Simulation summary

compound  symmetry  method  remark  result
orthorhombic BaSrPb2O6(100) surface  Pmc21  band alignment in G0W0 (on r²SCAN's bands)  from the mean of two faces 2.2 eV apart; about 1.6 eV more on a face of like energy; a learned potential puts a cut that couldn't be used 0.10 J/m² lower  quasiparticle ionisation energy (IE) from G_0W_0 5.75 eV; G0W0 electron affinity of the most stable surface 4.44 eV
Sr4Mg3Au  P4/mmm  DFT (r2SCAN)  -  theoretical band-gap energy 0.0 eV